{"compound": "AlCoFeRu", "space_group": "F-43m", "method": "r2SCAN + SOC", "spin magnetisation [T]": 1.11}
{"compound": "BiPd5Sn", "space_group": "P4/mmm", "method": "r²SCAN", "formation energy [eV per atom]": -0.4}
{"compound": "Br6Ca2Mn", "space_group": "P-31m", "method": "r2SCAN+U+rVV10", "hole mass (in the ab plane) [m_e]": 20, "hole mass (along c) [m_e]": 30}
{"compound": "Mn3FeCr8O16", "space_group": "Cm", "method": "r2SCAN+U", "elastic constant (C46) [GPa]": -21.3}
{"compound": "Co7Sn8", "space_group": "P2/m", "method": "r²SCAN", "nearest neighbours (Co–Sn) [Å]": 2.50, "nearest neighbours (Co–Co) [Å]": 2.51}
{"compound": "IrRuY4", "space_group": "P21/c", "method": "r²SCAN", "mean Bader basin volume (Y) [Å³]": 18.9, "mean Bader basin volume (Ru) [Å³]": 40.8, "mean Bader basin volume (Ir) [Å³]": 41.6}
{"compound": "C10H16CoO10", "space_group": "P-1", "method": "r2SCAN+U+rVV10", "mean Bader basin volume (Co) [Å³]": 9.2, "mean Bader basin volume (H) [Å³]": 4.0, "mean Bader basin volume (C) [Å³]": 8.4, "mean Bader basin volume (O) [Å³]": 15.2}
{"compound": "AuBaIn2Pd", "space_group": "P4/nmm", "method": "r²SCAN", "formation energy [eV per atom]": -0.7}
{"compound": "Zr2Co12P7", "space_group": "P-6", "method": "r²SCAN", "log moment slope with log volume": 1.08, "hydrostatic bulk modulus [GPa]": 230}
{"compound": "Al3CaZn", "space_group": "I4mm", "method": "r²SCAN", "mean Bader basin volume (Ca) [Å³]": 14.5, "mean Bader basin volume (Zn) [Å³]": 27.6, "mean Bader basin volume (Al) [Å³]": 18.8}
{"compound": "Hf3V8W", "space_group": "P3m1", "method": "r²SCAN", "interband ε2 (0.5 eV)": 106, "interband ε2 (0.75 eV)": 64, "interband ε2 (1 eV)": 45, "interband ε2 (1.25 eV)": 39, "interband ε2 (1.5 eV)": 38, "interband ε2 (2 eV)": 33}
{"compound": "Au4Ba7Rh", "space_group": "Cm", "method": "r²SCAN", "remark": "metallic, and in good metals electrons carry most of the heat", "bulk over shear modulus": 2.48, "longitudinal sound speed [km/s]": 2.36, "transverse sound speed [km/s]": 1.21, "mean sound speed [km/s]": 1.35, "Debye temperature [K]": 119, "minimum lattice thermal conductivity [W/(m K)]": 0.23}
{"compound": "LaInO3", "space_group": "P21/m", "method": "r²SCAN", "bulk modulus [GPa]": 91}
{"compound": "ordered GdAgTe0.5Se1.5", "space_group": "Cm", "method": "r2SCAN+rVV10 shifted to the HSE06 gap", "calculated onset above band gap [eV]": 0.53, "onset of direct absorption at 10 per μm [eV]": 2.54, "direct absorption at 589 nm [per μm]": 1.6, "efficiency of an ideal solar cell 0.5 μm thick by direct absorption [%]": 16.1}
{"compound": "TiV3N4", "space_group": "Pm-3m", "method": "r²SCAN", "interband ε2 (3 eV)": 7.9, "interband ε2 (5 eV)": 8.1}
{"compound": "ScCoPtIn", "space_group": "F-43m", "method": "r²SCAN", "permittivity at 633 nm (ε1)": 1.6, "permittivity at 633 nm (ε2)": 15}